calcium nickel hydride (Ca10Ni29H34) (space group No. 123) by DFT-r2SCAN (remark: the magnetic order is undecided) => net magnetic moment μ 0.20 Bohr magnetons per atom
InWO (space group P-3) by DFT-r2SCAN => net magnetic moment μ 0.00 Bohr magnetons per atom
intermetallic CaSn2 (space group No. 186) by r²SCAN+rVV10 => net magnetic moment μ 0.00 Bohr magnetons per atom
platinum gold iridium oxide (Pt2Au2IrO5) (space group No. 6) by DFT-r2SCAN (remark: the magnetic order is undecided) => net magnetic moment μ 0.01 Bohr magnetons per atom
Cu8Al4CrGeO14 (space group Cm) by r²SCAN+U => net magnetic moment μ 0.00 Bohr magnetons per atom
Mg2Ta7V2Be32C26 (space group No. 123) by DFT-r2SCAN => net magnetic moment μ 0.00 Bohr magnetons per atom
hafnium zirconium carbide (HfZr2C) (space group No. 20) by DFT-r2SCAN => net magnetic moment μ 0.00 Bohr magnetons per atom
yttrium hafnium tin nitride (YHfSnN3) (space group No. 62) by r²SCAN+rVV10 => net magnetic moment μ 0.00 Bohr magnetons per atom
calcium magnesium sulfide (Ca2MgS3) (space group No. 12) by DFT-r2SCAN => net magnetic moment μ 0.00 Bohr magnetons per atom
beryllium iron chromium oxide (BeFeCrO4) (space group No. 62) by r²SCAN+U => net magnetic moment μ 0.00 Bohr magnetons per atom
calcium nickel oxide (Ca4NiO5) (space group No. 164) by r²SCAN+U (remark: the magnetic order is undecided) => net magnetic moment μ 0.20 Bohr magnetons per atom
NiSn (space group P63/mmc) by DFT-r2SCAN => net magnetic moment μ 0.00 Bohr magnetons per atom
barium palladium scandium oxide (BaPdSc2O6) (space group No. 63) by DFT-r2SCAN => net magnetic moment μ 0.00 Bohr magnetons per atom
potassium vanadium telluride (KV2Te2) (space group No. 139) by r²SCAN+rVV10 => net magnetic moment μ 0.00 Bohr magnetons per atom
hexagonal yttrium phosphate (space group No. 180) by DFT-r2SCAN => net magnetic moment μ 0.00 Bohr magnetons per atom
cobalt rhodium oxide (CoRh3O6) (space group No. 160) by r²SCAN+U (remark: the magnetic order is undecided) => net magnetic moment μ 0.07 Bohr magnetons per atom